Simulation summary

HfBr2F2 in P4/mmm | r2SCAN+rVV10 | net magnetic moment μ 0.00 μB/atom
Ca3PN in Pnma | r2SCAN+rVV10 | net magnetic moment μ 0.00 μB/atom